Calculated properties

h-boron nitride, uniaxial [11̄00] strain of +2.4% / rev-vdW-DF2 / energy relative to the unstrained cell: 12.86 meV/atom / uniaxial stress, positive in tension: 19.26 GPa
Hf₂P₃I₃ (Pm), (001) in-plane biaxial strain of -1% / PBE+D3(BJ) / energy relative to the unstrained cell: 1.386 meV/atom / mean in-plane stress, positive in tension: -0.729 GPa